Computed values

HISS run on wurtzite GaN (space group P63mc), Cd on Ga's site next to Si on Ga's site, net spin 1 μB at charge +1 and 0 μB at charge 0 (remark: such barriers missed their lab check, and real ones can be far lower) finished: classical h⁺ capture barrier (CCD curve crossing, q_initial = 0) = 0.01 eV, Marcus-theory energy barrier to hole capture, initial charge 0 = 0.02 eV
DFT-r2SCAN run on 4H-carborundum (space group #186), titanium interstitial defect (Ti(i)), net spin 2 μB at charge +2 and 3 μB at charge +1 (remark: from an extrapolated curve; such barriers missed their lab check, and real ones can be far lower) finished: classical barrier to electron trapping by the defect in charge state +2, from configuration-coordinate curves = 0.70 eV, classical h⁺ capture barrier (CCD curve crossing, q_initial = +1) = 0.86 eV